First-principles data

r²SCAN ΔSCF gives the nearest metal to an H on metal at an O vacancy holding one H (charge +1) in amorphous ternary oxide containing indium and zinc in a mole ratio of 5 to 1 (remark: not checked against measurements; a learned potential made the glass) a 1σ of the In 3d CLS (N = 4 sites with In as that atom) of 0.33 eV.

rev-vdW-DF2 on r²SCAN+rVV10 geometries gives one titanium atom on an unsupported 1H-phase WSe<sub>2</sub> monolayer with one selenium vacancy on the upper side (remark: the same calculation in r2SCAN+rVV10 missed its lab check) an E<sub>ads</sub> at the most favorable site, referenced to the isolated atom, positive for binding of 5.30 eV, an energy at the top of the pass-through barrier, relative to the atom far from the sheet of -1.70 eV, a most favourable site energy, adatom on the perfect sheet taken as zero of -3.55 eV and a ΔE<sub>TS</sub> for passing through the sheet (ref. adatom on pristine sheet) of 0.05 eV.

transition-state theory on r²SCAN+rVV10 predicts that the reaction O-H* + HfCl4 → O-HfCl3* + HCl at a full inhibitor layer of pyridine (bound by pyridine + H* → C5H6N*; 1.4 per nm²), less one molecule per cell, on a-TiO<sub>2</sub> slab with 4.1 surface OH per nm² (10 Pa gas pressure, 1.46 nm² cell) (remark: not checked against measurements; one patch of a glass that a learned potential made; with estimated vibrations) has a log10(r<sub>net</sub> / s⁻¹) per site at 150 °C, competing reactions neglected of -2.4, a log10(r<sub>net</sub> / s⁻¹) per site at 250 °C, competing reactions neglected of 0.6 and a log10(r<sub>net</sub> / s⁻¹) per site at 350 °C, competing reactions neglected of 2.6.

PBEsol on r²SCAN geometries gives the intrinsic I<sub>2</sub> fault on the (0001) plane in hexagonal GaN (gallium(III) nitride) in P6<sub>3</sub>mc (compressed by 3% perpendicular to the plane, with the work term for that constant stress included) (remark: not checked against measurements) a planar fault energy of 56.4 mJ/m².

r²SCAN+rVV10 gives the 180° domain wall on (31-40) in wurtzite AlN (an IDB* with a kink every 3½ cells, whose step moves those kinks, at +1% biaxial strain across the polar axis) (remark: not checked against measurements; small changes of the gap are unreliable) a calculated electronic band gap (of a single domain, on the supercell's k-mesh) of 4.7 eV, a calculated electronic band gap (with the walls, on the supercell's k-mesh) of 4.6 eV, an E<sub>VBM</sub> − E<sub>VBM</sub>(single domain) of 0.09 eV and a conduction band offset relative to a single domain of -0.03 eV.

DFT-HSE06 predicts that a vanadium-for-silicon substitution in low quartz (silicon dioxide) (charge -1, spin 1, about C2 symmetry, nucleus: O with 2 Si at 1.61 to 1.63 Å, 4.04 Å from the atom with the most spin, mean of 2 alike) has a smallest-magnitude principal value of the ¹⁷O hyperfine tensor of -0.15 MHz, a ¹⁷O principal hyperfine coupling constant (middle by magnitude) of -0.17 MHz, a ¹⁷O principal hyperfine coupling constant (largest in magnitude) of -0.79 MHz and a core-polarisation term of the isotropic ¹⁷O HFCC of 0.04 MHz.

ωB97M-V//ωB97X-D3(BJ) gives the gas-phase oxygen transfer CuCl + N2O → CuOCl + N2 (remark: this method missed its lab check on activation energies) an enthalpy of the transition state at 298 K relative to the separated reactants for step 1 of 2 on the triplet pathway of 176.9 kJ/mol.

HSE06 ΔSCF on r²SCAN+rVV10 geometries predicts that a Cl atom (bonded to Mo) of intact adsorbed MoO2Cl2 on F-terminated monoclinic HfO<sub>2</sub>(001) (7.6 bridging F/nm²) (coverage 0.95 × 10¹⁴ cm⁻²) (remark: not checked against measurements; one of several forms of this termination; the surface is metastable, as it has a lower form; partly dissociated, with a bond stretched by over 18%) has a Cl 2p3/2 core-level shift with respect to Mo-bound Cl in gaseous MoO<sub>2</sub>Cl<sub>2</sub> of -1.53 eV.

r²SCAN+rVV10 gives a shorted capacitor of tetragonal (P4mm) KNbO3 (001) between Ag(001) electrodes (17 cation planes thick, ending in KO, fcc Ag strained to fit the film, abrupt single-domain model) (remark: not checked against measurements) a mid-film strain along the film normal, referenced to bulk with identical in-plane lattice constants of -1.3 % and an average out-of-plane polar displacement of cations relative to anions in the bulk of 0.14 Å.

ωB97X-D3(BJ) predicts that the gas-phase protolysis Ir(C2H4)2Cp + HI → Ir(C2H4)2I + CpH has a d(Ir-C) for the reacting bond of reactant 1 of 2.19 Å, a Mayer bond order of the first reactant's reacting iridium–carbon bond of 1.98, a first reactant's Hirshfeld charge on iridium of 0.20 e, a length of the reacting H–I bond in the second reactant of 1.61 Å and a second-reactant Mayer bond order for the H–I bond that undergoes reaction of 0.99.

B2GP-PLYP-D3(BJ)//ωB97X-D3(BJ) predicts that gaseous Zr(NH2) (name: amidozirconium) (remark: not checked against measurements; spin-contaminated; not a one-electron transition, so may not be a spectrum's first strong band) has a VDE (anion) of 0.48 eV.

HSE06 + one-dimensional multiphonon theory predicts that Sn on Si's site next to interstitial H in diamond cubic Si in Fd-3m (net spin 1 μB at charge 0 and 0 μB at charge -1) (remark: one charge is never the lowest (negative U); from an extrapolated curve; other routes probably dominate; such values missed their lab check badly, and real capture can be far faster) has an electron capture cross-section σ<sub>n</sub> at 300 K via direct multiphonon emission, defect charge q = 0 before capture of 6.3e-20 cm², an electron capture cross-section σ<sub>n</sub> at 150 K via direct multiphonon emission, defect charge q = 0 before capture of 3.9e-22 cm², an electron capture cross-section σ<sub>n</sub> at 450 K via direct multiphonon emission, defect charge q = 0 before capture of 1.2e-18 cm², a direct multiphonon electron capture coefficient at 300 K for the defect in charge state 0 of 1.3e-12 cm³/s, a thermal activation energy of σ<sub>n</sub> near 300 K, electron capture at q = 0 of 0.20 eV and a direct non-radiative multiphonon capture cross-section for holes at 300 K, defect initially in charge state -1 of 3.3e-23 cm².

PBE0-D3(BJ)//ωB97X-D3(BJ) gives the vapor-phase elimination of atomic H from AlH(OH<sub>2</sub>) to give Al(OH<sub>2</sub>) (remark: not checked against measurements; a structure keeps a stray imaginary mode) a D_0 of 2.91 eV.

DFT-PBEsol predicts that anatase-phase TiO<sub>2</sub> with 2 Ti replaced by In and 2 O replaced by Cl in a cell of 8 formula units (minimum-energy configuration among those tried, stress σ = 0, SG Cm, ideal anatase axes a ≤ b) (remark: the same calculation in r2SCAN+rVV10 missed its lab check; the anatase cell is probably only metastable) has an ω<sub>soft</sub> (E ∥ a) of 264 cm⁻¹, a soft-mode frequency along the b axis of 63 cm⁻¹, a frequency of the c-polarised soft phonon of 334 cm⁻¹, a soft-mode share of the a-axis lattice permittivity of 0.26, a soft-mode fraction of the ionic dielectric constant along b of 0.20 and a c-axis soft-mode contribution normalized to the c-axis ionic dielectric constant of 0.23.

DFT-r2SCAN predicts that cubic InP (indium(III) phosphide) in F-43m ([100] tensile test under a steady hydrostatic tensile preload of 2 GPa, otherwise free to deform, stress and strain zeroed after preloading) has a Cauchy stress at 1% tensile strain of 0.62 GPa, a Cauchy stress at 2.5% tensile strain of 1.57 GPa, a Cauchy stress at 5% tensile strain of 3.27 GPa, a Cauchy stress at 7.5% tensile strain of 5.03 GPa, a Cauchy stress at 10% tensile strain of 6.87 GPa and a Cauchy stress at 12.5% tensile strain of 8.70 GPa.

rev-vdW-DF2 predicts that NH<sub>2</sub> on Si-terminated HfSi(210) (b < c < a setting) (remark: this method missed its lab check) has a formation energy (reference species: NH<sub>3</sub>(g), H<sub>2</sub>(g)) of -0.85 eV.